First-principles data

| Crystal | Case | Functional | Shortest Cd–Cl bond distance [Å] | Longest Cd–Cl bond length [Å] | d_min(Cd–OH2) [Å] | Longest Cd–water bond distance [Å] |
|---|---|---|---|---|---|---|
| aqueous [CdCl3(H2O)3]⁻ | distorted octahedral, singlet | B3LYP-D4/C-PCM with no outer waters | 2.555 | 2.562 | 2.501 | 2.512 |